According to SCAN+rVV10, In at the Zn position (In_Zn) in Zn2WO4 (C2/c) (sublattice concentration 1/8) (remark: doubtful: it includes the strain energy of another functional's geometry) has a ΔE_sub of 0.52 eV. At the PBEsol level, Ru substituting for Hf in Hf2Ge (I4/mcm) (1 in 16) shows a ΔE_sub of 1.24 eV. According to PBEsol, Mg at the Si position (Mg_Si) in fluorite-type CoSi2 (sublattice concentration 1/16) has a ΔE_sub of 1.63 eV. At the HSE06 level, Pb at the Ga position (Pb_Ga) (site 2 of 3) in La2IrPt3Ga4 (C222) (sublattice concentration 1/12) (remark: doubtful: it includes the strain energy of another functional's geometry) shows a ΔE_sub of 1.17 eV. At the r2SCAN level, Si at the Al position (Si_Al) in C15 ScAl2 (Fd-3m) (sublattice concentration 1/16) shows a ΔE_sub of -0.01 eV. According to PET-OMat-S (machine-learned potential), Zn substituting for In in Ba2In2O5 (C2/c) (1 in 8) has a ΔE_sub of 1.48 eV. At the PBEsol level, Si at the Ga position (Si_Ga) in CsGaSe2 (C2/c) (sublattice concentration 1/8) shows a ΔE_sub of 1.57 eV. According to optB86b-vdW, Fe at the Pd position (Fe_Pd) (site 1 of 3) in Pd3CuSe6 (R3) (sublattice concentration 1/12) (remark: doubtful: it includes the strain energy of another functional's geometry) has a ΔE_sub of 0.06 eV. According to HSE06, Se substituting for P (site 4 of 5) in Nb8AsP7 (Amm2) (1 in 14) (remark: doubtful: it includes the strain energy of another functional's geometry) has a ΔE_sub of 0.63 eV. According to r²SCAN+D3(BJ)-ATM, Al substituting for Si in Hf2TiSiO8 (I-4m2) (1 in 4) has a ΔE_sub of 2.89 eV. At the PBEsol level, Cs at the Ba position (Cs_Ba) (4-fold site) in palmierite-type Ba3Nb2O8 (R-3m) (sublattice concentration 1/6) shows a ΔE_sub of 5.35 eV. According to BEEF-vdW, W at the Ti position (W_Ti) in TiMnCu4Ga2 (P4/mmm) (sublattice concentration 1/4) (remark: doubtful: it includes the strain energy of another functional's geometry) has a ΔE_sub of 2.27 eV.